Relaxed structures from a DFT study of the Ga vacancy at the Sb core of the 90° Shockley partial in GaSb (F-43m)

They can include metastable forms and reference structures, such as a clean host or a free molecule. Learned potentials proposed many of the starting structures, and made any amorphous part.

The defect in the dipole's cell (Ga287Sb288, charge -1), relaxed in r2SCAN:
575
Lattice="21.2393 -21.3152 0.0118 23.7565 21.3152 -0.032 0 0 17.3492" pbc="T T T"
Sb 22.113 -18.207 0.016
Ga 24.59 -17.311 0.014
Sb 24.483 -14.653 0.008
Sb 16.972 -14.635 0.009
Ga 19.477 -13.751 0.01
Ga 26.95 -13.718 0.002
Sb 11.884 -11.091 0.014
Sb 19.44 -11.085 0.008
Sb 26.915 -11.078 -0.001
Ga 21.947 -10.205 0.004
Sb 29.423 -7.566 -0.007
Sb 21.978 -7.544 0.005
Ga 24.486 -6.656 0.001
Ga 31.916 -6.698 0.015
Ga 9.306 -6.621 0.014
Ga 16.979 -6.64 -0.002
Sb 31.963 -4.061 0.028
Sb 39.171 -4.072 0.009
Sb 9.213 -3.951 0.017
Sb 24.602 -3.996 -0.003
Ga 4.144 -3.105 0.019
Ga 19.654 -3.103 -0.001
Ga 27.113 -3.098 -0.005
Sb 20.014 -0.454 -0.002
Ga 1.219 0.446 0.039
Ga 30.204 0.366 -0.006
Sb 22.873 3.103 -0.005
Sb 38.343 3.082 0.016
Sb 15.528 3.237 -0.002
Ga 25.408 3.997 -0.002
Ga 40.834 4.013 -0.015
Ga 18.007 4.061 -0.001
Sb 33.118 6.583 0.018
Sb 18.076 6.696 0.005
Sb 25.519 6.659 -0.004
Ga 28.049 7.527 0.003
Ga 35.634 7.525 -0.004
Ga 20.564 7.568 -0.003
Sb 13.125 10.192 -0.014
Sb 20.58 10.216 0.004
Sb 28.075 10.198 -0.003
Ga 15.607 11.069 0.028
Ga 23.069 11.108 -0.006
Ga 30.592 11.086 0.009
Sb 23.022 13.766 -0.006
Sb 30.559 13.763 -0.006
Ga 18.039 14.603 -0.003
Ga 25.517 14.652 -0.01
Sb 25.404 17.312 -0.014
Ga 20.378 18.186 -0.006
Sb 3.765 -0.448 0.101
Ga 8.595 0.433 0.079
Ga 33.178 3.877 0.125
Sb 15.566 13.71 0.078
Ga 34.4 -3.036 0.194
Ga 14.953 0.676 0.333
Sb 34.641 -0.429 0.97
Ga 12.662 0.665 1.335
Sb 13.226 -3.855 2.005
Sb 37.496 -0.586 1.966
Sb 11.88 3.158 2.026
Sb 30.628 -11.091 2.146
Ga 13.17 -6.549 2.095
Ga 15.854 -3.041 2.141
Sb 31.42 -0.578 2.116
Sb 23.737 -0.444 2.148
Ga 26.297 0.442 2.088
Sb 26.672 3.091 2.146
Ga 36.888 3.907 2.149
Ga 7.03 4.058 2.122
Ga 14.295 4.147 2.131
Ga 9.419 7.594 2.101
Sb 18.374 -18.193 2.181
Ga 20.863 -17.299 2.185
Sb 20.743 -14.644 2.178
Sb 28.188 -14.617 2.153
Ga 15.669 -13.771 2.177
Ga 23.235 -13.76 2.174
Sb 15.66 -11.085 2.169
Sb 23.192 -11.105 2.17
Ga 33.129 -10.269 2.163
Ga 10.625 -10.168 2.19
Ga 18.178 -10.195 2.179
Ga 25.68 -10.209 2.171
Sb 25.703 -7.562 2.168
Sb 33.11 -7.643 2.17
Sb 10.634 -7.465 2.178
Sb 18.212 -7.522 2.184
Ga 20.738 -6.651 2.176
Ga 28.196 -6.684 2.159
Sb 5.453 -3.97 2.196
Sb 20.864 -3.987 2.182
Sb 28.279 -4.042 2.157
Ga 37.94 -3.192 2.179
Ga 23.393 -3.093 2.166
Ga 30.742 -3.121 2.165
Ga 7.961 -3.023 2.229
Sb 16.413 -0.423 2.241
Ga 18.908 0.45 2.2
Ga 42.487 0.465 2.151
Sb 34.442 2.785 2.204
Sb 4.593 3.103 2.172
Sb 19.161 3.108 2.17
Ga 29.267 3.924 2.15
Ga 21.662 3.999 2.166
Sb 29.321 6.612 2.158
Sb 36.917 6.608 2.151
Sb 21.776 6.657 2.165
Sb 14.357 6.761 2.168
Ga 31.869 7.479 2.199
Ga 16.852 7.57 2.174
Ga 24.28 7.554 2.163
Sb 16.853 10.207 2.19
Sb 24.313 10.217 2.165
Sb 31.877 10.185 2.174
Ga 19.333 11.097 2.171
Ga 26.821 11.105 2.163
Sb 19.281 13.744 2.173
Sb 26.79 13.772 2.161
Ga 21.759 14.641 2.164
Ga 29.298 14.675 2.166
Sb 21.639 17.295 2.158
Ga 24.111 18.194 2.151
Sb 23.758 20.853 2.162
Ga 35.566 -6.726 2.268
Ga 5.076 0.457 2.252
Sb 35.484 -4.09 2.363
Sb 7.668 -0.358 2.414
Sb 12.67 -0.372 3.868
Ga 12.07 -2.972 4.226
Ga 29.995 0.353 4.155
Ga 38.627 0.449 4.188
Ga 10.675 4.108 4.226
Sb 24.477 -14.654 4.344
Sb 16.969 -14.649 4.341
Ga 19.475 -13.761 4.346
Ga 26.956 -13.764 4.338
Sb 19.443 -11.097 4.341
Sb 26.905 -11.118 4.335
Ga 14.39 -10.159 4.328
Ga 21.95 -10.214 4.34
Ga 29.388 -10.242 4.321
Sb 21.985 -7.554 4.337
Sb 29.385 -7.612 4.328
Sb 14.409 -7.462 4.302
Ga 31.883 -6.813 4.338
Ga 24.487 -6.656 4.334
Sb 31.877 -4.206 4.305
Sb 24.608 -4.001 4.33
Sb 39.184 -4.049 4.35
Ga 19.62 -3.081 4.347
Ga 27.115 -3.107 4.319
Sb 27.452 -0.466 4.268
Sb 41.211 -0.454 4.268
Ga 1.235 0.455 4.333
Sb 30.511 2.995 4.324
Sb 15.447 3.108 4.277
Sb 22.888 3.103 4.329
Sb 38.307 3.107 4.293
Sb 8.204 3.229 4.324
Ga 33.171 3.757 4.343
Ga 17.935 3.99 4.332
Ga 25.425 3.991 4.312
Ga 40.821 4 4.311
Sb 18.044 6.647 4.34
Sb 10.657 6.739 4.255
Sb 25.534 6.66 4.323
Ga 20.537 7.536 4.332
Ga 28.065 7.539 4.316
Ga 35.63 7.498 4.322
Ga 13.132 7.605 4.335
Sb 13.119 10.229 4.34
Sb 20.564 10.19 4.333
Sb 28.099 10.22 4.324
Ga 23.054 11.091 4.333
Ga 30.622 11.13 4.331
Sb 23.01 13.75 4.332
Sb 30.622 13.825 4.326
Ga 18.039 14.621 4.346
Ga 25.502 14.638 4.326
Sb 25.38 17.296 4.322
Ga 20.384 18.209 4.318
Sb 22.121 -18.204 4.352
Ga 24.597 -17.305 4.353
Sb 11.883 -11.11 4.352
Ga 16.953 -6.604 4.351
Ga 9.387 -6.503 4.356
Sb 17.045 -3.929 4.361
Sb 9.408 -3.788 4.359
Ga 4.111 -3.119 4.352
Sb 3.748 -0.458 4.354
Sb 19.996 -0.433 4.421
Ga 15.155 0.434 4.391
Ga 22.551 0.451 4.355
Sb 33.128 6.508 4.362
Ga 15.614 11.064 4.36
Sb 15.581 13.697 4.391
Ga 34.246 -3.128 4.552
Ga 8.784 0.66 4.685
Sb 33.695 -0.522 4.911
Ga 11.068 0.651 5.69
Sb 31.163 -0.692 6.285
Sb 37.638 -0.494 6.439
Ga 42.483 0.452 6.431
Sb 11.827 3.14 6.373
Ga 9.427 7.58 6.444
Sb 18.352 -18.205 6.515
Ga 20.847 -17.312 6.521
Sb 20.735 -14.652 6.518
Sb 28.186 -14.611 6.523
Ga 15.691 -13.752 6.507
Ga 23.229 -13.769 6.516
Sb 15.669 -11.076 6.493
Sb 23.185 -11.111 6.512
Sb 30.631 -11.099 6.487
Ga 10.625 -10.176 6.517
Ga 18.188 -10.198 6.507
Ga 25.674 -10.22 6.502
Ga 33.119 -10.241 6.521
Sb 25.692 -7.572 6.505
Sb 33.109 -7.617 6.527
Sb 10.632 -7.474 6.521
Sb 18.225 -7.532 6.502
Ga 20.748 -6.655 6.504
Ga 28.185 -6.708 6.498
Ga 13.165 -6.553 6.491
Sb 28.251 -4.07 6.5
Sb 5.425 -4.004 6.511
Sb 20.877 -3.996 6.5
Sb 13.213 -3.857 6.479
Ga 30.746 -3.283 6.47
Ga 37.94 -3.152 6.508
Ga 23.406 -3.099 6.499
Ga 7.92 -3.049 6.507
Sb 23.779 -0.455 6.502
Ga 26.305 0.456 6.459
Sb 4.591 3.115 6.512
Sb 19.137 3.098 6.504
Sb 26.655 3.103 6.485
Ga 14.313 4.009 6.462
Ga 21.654 3.986 6.492
Ga 29.227 3.957 6.452
Ga 37.027 3.959 6.509
Ga 7.04 4.068 6.521
Sb 21.77 6.65 6.499
Sb 29.31 6.633 6.486
Sb 36.945 6.638 6.493
Sb 14.336 6.661 6.483
Ga 16.822 7.539 6.506
Ga 24.278 7.539 6.491
Ga 31.856 7.493 6.495
Sb 16.84 10.184 6.525
Sb 24.309 10.202 6.497
Sb 31.873 10.193 6.497
Ga 19.328 11.069 6.501
Ga 26.818 11.085 6.492
Sb 19.289 13.716 6.498
Sb 26.777 13.752 6.492
Ga 21.757 14.645 6.498
Ga 29.283 14.647 6.489
Sb 21.641 17.304 6.489
Ga 24.116 18.203 6.491
Sb 23.794 20.867 6.474
Ga 35.589 -6.761 6.574
Sb 35.532 -4.134 6.62
Ga 15.807 -3.004 6.552
Sb 7.33 -0.431 6.612
Ga 4.848 0.452 6.56
Ga 18.681 0.455 6.579
Sb 34.529 2.999 6.613
Sb 16.077 -0.342 6.735
Ga 35.14 0.367 6.909
Sb 11.065 -0.408 8.202
Ga 30.146 0.422 8.531
Sb 14.44 -7.514 8.638
Ga 11.712 -3.004 8.552
Sb 27.555 -0.46 8.595
Sb 41.369 -0.467 8.637
Ga 38.875 0.421 8.562
Ga 22.543 0.454 8.647
Sb 30.491 3.07 8.627
Ga 10.689 4.088 8.557
Sb 10.649 6.716 8.609
Ga 13.136 7.56 8.648
Sb 22.114 -18.208 8.691
Ga 24.589 -17.31 8.689
Sb 24.484 -14.652 8.684
Sb 16.966 -14.643 8.683
Ga 19.472 -13.754 8.688
Ga 26.951 -13.717 8.678
Sb 11.881 -11.105 8.691
Sb 19.438 -11.088 8.683
Sb 26.917 -11.076 8.674
Ga 14.4 -10.197 8.666
Ga 21.946 -10.206 8.68
Ga 29.41 -10.205 8.656
Sb 29.426 -7.562 8.667
Sb 21.98 -7.544 8.68
Ga 24.488 -6.654 8.676
Ga 31.92 -6.699 8.693
Ga 9.304 -6.623 8.688
Ga 16.977 -6.644 8.673
Sb 31.966 -4.055 8.689
Sb 39.188 -4.094 8.654
Sb 9.21 -3.954 8.692
Sb 17.102 -3.98 8.667
Sb 24.609 -3.993 8.675
Ga 4.14 -3.107 8.694
Ga 19.653 -3.104 8.673
Ga 27.124 -3.1 8.665
Sb 20.021 -0.456 8.669
Ga 1.221 0.446 8.717
Sb 8.269 3.111 8.659
Sb 22.876 3.102 8.664
Sb 38.34 3.055 8.674
Sb 15.528 3.237 8.671
Ga 33.099 3.883 8.708
Ga 25.411 3.994 8.655
Ga 40.831 4.008 8.667
Ga 18.007 4.065 8.672
Sb 33.104 6.583 8.682
Sb 18.074 6.701 8.677
Sb 25.52 6.656 8.663
Ga 28.05 7.522 8.659
Ga 35.63 7.508 8.66
Ga 20.563 7.569 8.669
Sb 13.126 10.188 8.657
Sb 20.578 10.217 8.675
Sb 28.076 10.193 8.665
Ga 15.609 11.062 8.696
Ga 23.068 11.107 8.666
Ga 30.595 11.076 8.67
Sb 15.573 13.698 8.735
Sb 23.02 13.764 8.666
Sb 30.559 13.755 8.663
Ga 18.047 14.583 8.663
Ga 25.515 14.649 8.664
Sb 25.4 17.309 8.66
Ga 20.386 18.182 8.663
Sb 3.765 -0.45 8.777
Ga 8.593 0.432 8.753
Ga 34.468 -3.258 8.865
Ga 14.953 0.677 9.008
Sb 34.988 -0.686 9.385
Ga 12.662 0.665 10.007
Sb 37.621 -0.657 10.628
Sb 13.225 -3.856 10.677
Sb 11.882 3.157 10.699
Sb 28.188 -14.621 10.828
Ga 23.236 -13.757 10.848
Sb 15.646 -11.11 10.844
Sb 23.196 -11.1 10.845
Sb 30.627 -11.098 10.82
Ga 33.128 -10.283 10.835
Ga 25.685 -10.202 10.846
Sb 33.113 -7.66 10.843
Sb 25.712 -7.55 10.843
Ga 28.208 -6.672 10.835
Ga 13.169 -6.549 10.768
Sb 28.302 -4.018 10.836
Ga 23.39 -3.094 10.84
Ga 15.854 -3.041 10.814
Sb 31.103 -0.506 10.798
Sb 23.729 -0.444 10.824
Ga 26.284 0.451 10.762
Ga 42.49 0.463 10.83
Sb 4.593 3.1 10.846
Sb 19.163 3.11 10.842
Sb 26.654 3.098 10.822
Ga 36.926 3.839 10.84
Ga 29.234 3.947 10.828
Ga 21.666 4 10.839
Ga 7.029 4.055 10.796
Ga 14.295 4.147 10.805
Sb 29.309 6.626 10.832
Sb 36.882 6.557 10.828
Sb 21.777 6.658 10.838
Sb 14.358 6.759 10.842
Ga 9.418 7.589 10.774
Ga 16.853 7.572 10.849
Ga 24.282 7.551 10.835
Sb 24.313 10.214 10.837
Sb 31.872 10.191 10.845
Ga 19.334 11.093 10.846
Ga 26.822 11.099 10.835
Sb 19.284 13.739 10.849
Sb 26.789 13.767 10.834
Ga 21.76 14.636 10.839
Ga 29.297 14.67 10.836
Sb 21.639 17.29 10.833
Ga 24.11 18.19 10.827
Sb 23.76 20.85 10.84
Sb 18.379 -18.196 10.857
Ga 20.867 -17.299 10.86
Sb 20.744 -14.643 10.852
Ga 15.648 -13.804 10.853
Ga 10.624 -10.169 10.863
Ga 18.167 -10.21 10.853
Sb 10.633 -7.467 10.852
Sb 18.206 -7.534 10.859
Ga 20.734 -6.656 10.85
Sb 5.451 -3.975 10.869
Sb 20.861 -3.991 10.856
Ga 37.997 -3.273 10.855
Ga 30.802 -3.163 10.862
Ga 7.958 -3.025 10.903
Sb 16.416 -0.424 10.913
Ga 5.074 0.455 10.927
Ga 18.912 0.452 10.872
Ga 31.854 7.491 10.866
Sb 16.852 10.207 10.865
Ga 35.587 -6.806 10.955
Sb 34.284 2.996 10.953
Sb 35.55 -4.181 11.06
Sb 7.666 -0.36 11.088
Ga 33.552 0.422 11.306
Sb 12.67 -0.372 12.54
Ga 12.071 -2.971 12.898
Sb 41.205 -0.465 12.942
Ga 29.884 0.426 12.93
Ga 38.616 0.436 12.929
Ga 10.674 4.104 12.898
Sb 10.658 6.735 12.929
Sb 22.124 -18.206 13.026
Ga 24.599 -17.306 13.026
Sb 16.963 -14.656 13.019
Sb 24.477 -14.656 13.017
Ga 19.471 -13.765 13.018
Ga 26.956 -13.766 13.011
Sb 11.881 -11.112 13.025
Sb 19.441 -11.101 13.015
Sb 26.904 -11.12 13.009
Ga 14.389 -10.162 13.002
Ga 21.948 -10.215 13.013
Ga 29.387 -10.249 12.994
Sb 21.984 -7.555 13.011
Sb 29.379 -7.618 13.004
Sb 14.407 -7.464 12.975
Ga 31.881 -6.842 13.01
Ga 24.486 -6.656 13.009
Ga 16.952 -6.606 13.024
Ga 9.386 -6.502 13.028
Sb 31.877 -4.229 13.013
Sb 24.605 -4 13.003
Sb 17.042 -3.931 13.034
Sb 9.408 -3.788 13.032
Ga 4.11 -3.123 13.027
Ga 19.616 -3.082 13.02
Ga 27.113 -3.11 13.002
Sb 3.747 -0.461 13.03
Sb 27.386 -0.456 12.975
Ga 1.233 0.453 13.011
Ga 22.546 0.453 13.034
Sb 30.453 3.047 13.031
Sb 15.448 3.108 12.95
Sb 22.887 3.104 13.007
Sb 38.309 3.088 13
Sb 8.204 3.226 12.998
Ga 17.936 3.991 13.005
Ga 25.423 3.995 13.001
Ga 40.828 3.994 12.985
Sb 18.045 6.648 13.014
Sb 25.532 6.662 13.001
Ga 20.538 7.536 13.007
Ga 28.062 7.54 13.005
Ga 35.63 7.497 13.009
Ga 13.133 7.599 13.01
Sb 13.121 10.222 13.015
Sb 20.564 10.19 13.01
Sb 28.098 10.22 13.002
Ga 15.619 11.048 13.047
Ga 23.055 11.089 13.008
Ga 30.619 11.133 13.007
Sb 23.01 13.748 13.008
Sb 30.621 13.826 13
Ga 18.047 14.603 13.03
Ga 25.503 14.634 13.001
Sb 25.379 17.293 12.997
Ga 20.393 18.199 13.001
Sb 39.198 -4.067 13.057
Sb 19.992 -0.434 13.095
Ga 15.156 0.434 13.062
Ga 33.08 3.881 13.144
Sb 33.096 6.582 13.068
Sb 15.59 13.677 13.097
Ga 34.287 -3.276 13.232
Ga 8.783 0.657 13.358
Sb 33.794 -0.686 13.769
Ga 11.068 0.651 14.363
Sb 31.142 -0.679 14.964
Sb 11.827 3.14 15.048
Ga 42.467 0.448 15.116
Ga 14.313 4.008 15.136
Ga 9.428 7.577 15.116
Sb 23.784 20.865 15.15
Sb 18.357 -18.206 15.19
Ga 20.851 -17.312 15.192
Sb 20.735 -14.653 15.191
Sb 28.186 -14.612 15.196
Ga 15.69 -13.752 15.186
Ga 23.23 -13.769 15.188
Sb 15.668 -11.075 15.167
Sb 23.185 -11.111 15.185
Sb 30.631 -11.101 15.161
Ga 10.624 -10.17 15.192
Ga 18.187 -10.198 15.181
Ga 25.674 -10.219 15.175
Ga 33.121 -10.248 15.193
Sb 25.691 -7.571 15.179
Sb 33.108 -7.623 15.205
Sb 10.632 -7.47 15.193
Sb 18.224 -7.532 15.175
Ga 20.747 -6.656 15.178
Ga 28.185 -6.708 15.175
Ga 13.165 -6.551 15.163
Sb 28.247 -4.068 15.177
Sb 5.427 -4.005 15.186
Sb 20.872 -3.997 15.172
Sb 13.213 -3.856 15.152
Ga 30.743 -3.283 15.173
Ga 37.929 -3.158 15.202
Ga 23.4 -3.101 15.174
Ga 7.922 -3.049 15.18
Ga 15.807 -3.003 15.225
Sb 23.76 -0.454 15.188
Sb 37.603 -0.5 15.161
Ga 4.849 0.451 15.233
Ga 26.279 0.462 15.181
Sb 4.592 3.115 15.186
Sb 19.137 3.098 15.179
Sb 26.648 3.107 15.18
Ga 21.653 3.987 15.171
Ga 29.218 3.962 15.203
Ga 37.017 3.962 15.204
Ga 7.04 4.068 15.194
Sb 29.304 6.64 15.183
Sb 36.942 6.641 15.177
Sb 14.337 6.66 15.159
Sb 21.77 6.65 15.175
Ga 16.825 7.534 15.186
Ga 24.278 7.54 15.171
Ga 31.839 7.526 15.218
Sb 16.843 10.178 15.212
Sb 24.309 10.203 15.174
Sb 31.866 10.215 15.185
Ga 19.329 11.069 15.182
Ga 26.818 11.086 15.171
Sb 19.289 13.716 15.188
Sb 26.778 13.752 15.168
Ga 21.758 14.644 15.175
Ga 29.284 14.647 15.164
Sb 21.643 17.303 15.175
Ga 24.118 18.202 15.168
Ga 35.583 -6.757 15.27
Sb 7.332 -0.432 15.288
Ga 18.679 0.455 15.253
Sb 34.513 3.015 15.298
Sb 35.518 -4.124 15.38
Sb 16.075 -0.342 15.408
Ga 35.145 0.404 15.785
Sb 11.066 -0.406 16.877
Ga 11.716 -3.003 17.227
Ga 10.69 4.089 17.232
Ga 14.403 -10.188 17.339
Ga 29.409 -10.207 17.329
Sb 14.442 -7.506 17.311
Sb 17.102 -3.976 17.341
Sb 27.577 -0.466 17.276
Sb 41.339 -0.466 17.319
Ga 38.84 0.434 17.286
Ga 22.533 0.454 17.331
Sb 30.547 3.037 17.323
Sb 8.269 3.113 17.334
Sb 10.649 6.719 17.284
Ga 13.136 7.561 17.324
